Computed values

Compound; Space group; Case; Method; Calculated band gap [eV]
triclinic Zn2SiGeP2Sb2; P1; superlattice period 3 + 3; r2SCAN; 0.98
Pt2Cu3Au3; P2/c; 2 + 2 superlattice; r2SCAN; 0.00
Ti4NiPt; P4/mmm; 1 + 1 superlattice; HSE06; 0.00
NaSrZnBi; F-43m; -; HSE06; 0.41